First-principles data

We ran DFT (PBEsol) on Ba4In2Te3Se5 [P1] and found that its average volume per atom is 33 Å3/atom. We ran DFT (r2SCAN) on the (010) surface of CaMg3Zn [P21/m] (6.4 Å film) and found that its mean nearest-neighbor separation is 2.826 Å, its film thickness t from the outermost nuclear positions is 4.152 Å and its shortest interatomic distance is 2.730 Å. We ran HISS on a (110) film of PbSbO2I (about 11 Å thick (on the ordered crystal's own axes), with Cl for the outermost I) and found that its calculated VBM–CBM gap is 3.7 eV. We ran r2SCAN+SOC on a neutral Nb vacancy in HfTi5Nb2N8 [I4/mmm] (32-atom cell, from the pure elements) (remark: doubtful) and found that its E$_{form}$ is 1.5 eV. We ran DFT (r2SCAN) on HgAg$_2$SiS$_4$ [Pmn2$_1$] and found that its calculated VBM–CBM gap is 0.9 eV. When Sb substituting for S in Na$_2$KPO$_3$S [Cm] (site fraction 1/4) is calculated with SevenNet-0+D3(BJ) (machine-learned potential), the ΔE$_{sub}$ is 3.0 eV. When C substituting for N (next to 3 Mo and 3 W) in CrMo$_2$WN$_4$ [P$\bar{6}$m2] (site fraction 1/16) is calculated with N12, the ΔE$_{sub}$ is 0.1 eV. We ran DFT (r2SCAN) on GaNbO4 [P2/c] and found that its bulk modulus K is 216 GPa.